| Compound | Space group | Case | Functional | Remark | Result |
|---|---|---|---|---|---|
| ordered Mg0.5Zn0.5Se | Cm | neutral point defect Va(Zn) (site 3 of 3), 24-atom cell | r2SCAN+D3(BJ)-ATM | - | total magnetization of the cell 2 μB; largest atomic spin magnetic moment 0.342 μB |
| CaSnO3 | P21/c | N substituting for O (next to 1 Sn), 1 in 24 | DFT (PBEsol) | - | total magnetization of the cell 1 μB; largest atomic spin magnetic moment 0.667 μB |
| BiBr6CsGe | P312 | point defect Te(Br), 1 in 18 | r2SCAN meta-GGA | - | total magnetization of the cell 0.999 μB; largest atomic spin magnetic moment 0.419 μB |
| alpha-GeSe | Pnma | Rh substituting for Ge, 1 in 16 | MVS | - | total magnetization of the cell 0.991 μB; largest atomic spin magnetic moment 0.616 μB |
| RbSbS2 | P-1 | N substituting for S (site 4 of 4), 1 in 16 | vdW-DF2 | - | total magnetization of the cell 1.002 μB; largest atomic spin magnetic moment 0.253 μB |
| Cr2InSe4 | I4_1/amd | point defect Cd(In), 1 in 4 | HSE06 hybrid DFT | - | total magnetization of the cell 26.73 μB; largest atomic spin magnetic moment 3.402 μB |
| Ga3In5S4Se4 | P1 | point defect Sb(Se) (site 2 of 4), 1 in 8 | rVV10 | doubtful: the moment doesn't fit the electron count, so bands are partly filled on this k-mesh | total magnetization of the cell 0.558 μB; largest atomic spin magnetic moment 0.064 μB |
| RbSnCl3 | R-3 | neutral Sn-on-Cl antisite, 30-atom cell | DFT-LDA | - | total magnetization of the cell 1 μB; largest atomic spin magnetic moment 0.654 μB |
| Cs2LiO4P | Cmc2_1 | neutral point defect H(i), 32-atom cell | PBEsol+D3(BJ) | - | total magnetization of the cell 0.945 μB |
| N2OZr2 | C2/m | neutral point defect Va(Zr) (5-fold site), 30-atom cell | DFT (PBEsol) | - | total magnetization of the cell 2 μB; largest atomic spin magnetic moment 0.354 μB |
| BaCrSeO6 | C2 | neutral Ba interstitial, 27-atom cell | r2SCAN meta-GGA | - | total magnetization of the cell 8.001 μB; largest atomic spin magnetic moment 2.746 μB |
| Ag2Cl6MnPb | R-3 | neutral point defect Va(Ag), 30-atom cell | DFT-LDA | - | total magnetization of the cell 14 μB; largest atomic spin magnetic moment 4.663 μB |